First-principles data

CsNaSe (space group #129) | the RPA on a second structure type (on r²SCAN's orbitals) | RPA-calculated relative energy E_rel of the C1_b (half-Heusler) structure 255 meV per atom
RbHgAs (space group P63/mmc) | the RPA on a second structure type (on r²SCAN's orbitals) | RPA-calculated relative energy E_rel of the C1_b (half-Heusler) structure 352 meV per atom | abs(E_RPA − E_RPA(half-Heusler)) 352 meV per atom